Q: What does DFT-HSE06 give for Sc₂CS (No. 166)?
A: The calculated band gap Eg is 0.2 eV.